MnAsS₄, neutral As-on-S antisite (next to 1 As and 2 Mn) in a sheet, 36-atom cell; DFT (PBEsol); near-Fermi-level density of states (DOS, window half-width ≈ 0.4 eV) 0.255 states/eV per atom; spin polarization near the Fermi level -37.14 %; total spin moment ms of the cell 12.97 Bohr magnetons; largest local magnetic moment (spin contribution) 2.413 Bohr magnetons
La₄Ag₂O [I4/mmm], neutral La-on-Ag antisite, 35-atom cell; HSE06 hybrid DFT; near-Fermi-level density of states (DOS, window half-width ≈ 0.4 eV) 0.675 states/eV per atom
Mg₃Y [Pm3̄m], neutral Mg-site vacancy, 32-atom cell; vdW-DF3-opt2; near-Fermi-level density of states (DOS, window half-width ≈ 0.4 eV) 0.841 states/eV per atom
LaIr₄B₄ [P4₂/n], Al-on-B substitution, 1 in 16; r2SCAN+SOC; near-Fermi-level density of states (DOS, window half-width ≈ 0.4 eV) 0.285 states/eV per atom
HfNbTi₃C₅ [R3m], neutral Ti-on-Nb antisite, 40-atom cell; HSE06 hybrid DFT; near-Fermi-level density of states (DOS, window half-width ≈ 0.4 eV) 0.144 states/eV per atom
NbMo₃S₂Se₆ [Cm], neutral S-on-Se antisite (site 2 of 6), 24-atom cell; r2SCAN+D3(BJ); near-Fermi-level density of states (DOS, window half-width ≈ 0.4 eV) 0.293 states/eV per atom
TiTa₂Ru₅Al₂ [P4/mmm], Fe-on-Ru substitution (next to 8 Al), 10% Fe; HSE06 hybrid DFT; near-Fermi-level density of states (DOS, window half-width ≈ 0.4 eV) 0.188 states/eV per atom
Y₂Rh₅P₂ [P4/mmm]; MS-B86bl; near-Fermi-level density of states (DOS, window half-width ≈ 0.4 eV) 0.445 states/eV per atom